DFT (r2SCAN) predicts that Niᵢ in zircon (ZrSiO₄) has a distance from the Ni atom to its nearest neighbour, O (charge +3) of 1.83 Å, a distance from the Ni atom to its nearest neighbour, O (charge +2) of 1.94 Å, a distance from the Ni atom to its nearest neighbour, O (charge +1) of 1.90 Å and a distance from the Ni atom to its nearest neighbour, O (charge -2) of 1.97 Å.

DFT (r2SCAN) predicts that Ni_Si in hafnon (hafnium silicate) has a distance from the Ni atom to its nearest neighbour, O (charge -4) of 1.77 Å and a displacement of the Ni atom from the lattice site (charge -4) of 0.80 Å.